[r2SCAN meta-GGA] La₃Cu₄P₄O₂ in I4/mmm, no. 139: frequency-pressure slope of the highest phonon mode = 3.5 cm-1/GPa, Grüneisen parameter γi of the highest-wavenumber mode = 0.75, lowest mode Grüneisen constant from 50 cm-1 upwards = 0.75, bulk modulus of elasticity = 95 GPa
[r2SCAN + SOC] BiCd₂O₂(AsO₄) in Cmc2₁, no. 36, electrons: thermoelectric power at 600 K and a carrier density of 1e+18 cm⁻³ = -664 uV/K, thermoelectric power at 600 K and a carrier density of 1e+19 cm⁻³ = -465 uV/K, thermoelectric power at 600 K and a carrier density of 1e+20 cm⁻³ = -268 uV/K, thermoelectric power at 600 K and a carrier density of 1e+21 cm⁻³ = -78 uV/K
[DFT (PBEsol)] Mn3Ir5 in Cmmm: Drude plasma energy ħω_p in the majority-spin channel = 4.0 eV, majority-spin density of states at the Fermi level = 0.47 per eV per atom, electron-phonon coupling strength in the majority-spin channel = 0.50, majority-spin transport electron-phonon coupling constant = 0.53, minority-spin plasma energy = 3.3 eV, density of states at the Fermi energy in the minority spin channel = 0.20 per eV per atom
[HSE06 + SOC] Zr₃GeO₈ in I4̄2m, no. 121, electrons: thermoelectric power at 300 K and a carrier density of 1e+18 cm⁻³ = -633 uV/K, thermoelectric power at 300 K and a carrier density of 1e+19 cm⁻³ = -436 uV/K, thermoelectric power at 300 K and a carrier density of 1e+20 cm⁻³ = -249 uV/K, thermoelectric power at 300 K and a carrier density of 1e+21 cm⁻³ = -114 uV/K
[r2SCAN meta-GGA] LaAsO₃ in P2₁/m, no. 11: rms displacement of La along the a axis at 298 K = 0.074 Å, root-mean-square displacement of lanthanum atoms along b at 298 K = 0.088 Å, rms displacement of La along c at 298 K = 0.078 Å, rms displacement of As along the a axis at 298 K = 0.068 Å, root-mean-square displacement of arsenic atoms along b at 298 K = 0.082 Å, rms displacement of As along c at 298 K = 0.070 Å
[r2SCAN meta-GGA] Li2CdGeO4 in Pmn21, at 300 K: median velocity of phonons carrying heat along the best-conducting direction = 2.2 km/s, τ_median of heat carriers along the axis of largest κ = 16 ps
[HSE06 + SOC] Ba₂ScGaO₅ in Imma, no. 74, holes: thermoelectric power at 600 K and a carrier density of 1e+18 cm⁻³ = 718 uV/K, thermoelectric power at 600 K and a carrier density of 1e+19 cm⁻³ = 520 uV/K, thermoelectric power at 600 K and a carrier density of 1e+20 cm⁻³ = 324 uV/K, thermoelectric power at 600 K and a carrier density of 1e+21 cm⁻³ = 139 uV/K
[r2SCAN + SOC] LaGaO₃ (lanthanum gallium oxide) in I4/mcm, no. 140, electrons: maximum PF/τ at 600 K with a Seebeck coefficient of at least 100 μV/K in magnitude = 11 ×10¹⁰ W/(m K² s)